When Fe substituting for Si (site 2 of 2) in HfZrSi2O8 in I-4m2 (25% Fe) is calculated with DFT-PBE, the calculated maximum bandgap in the neighbourhood of the Fermi energy is 1.491 eV and the calculated E_gap (HOMO-LUMO) is 0.000 eV. When Mn substituting for Fe in ScBi2FeO6 in R3 (1 in 4) is calculated with DFT-r2SCAN (remark: not the ground state; doubtful), the calculated maximum bandgap in the neighbourhood of the Fermi energy is 0.943 eV.